First-principles data

monoclinic Au5Sn2Sb2 (space group C2/m) / r2SCAN+rVV10 / real relative permittivity (n² − k²) at 633 nm -7.9 / imaginary part of the relative permittivity at 633 nm 26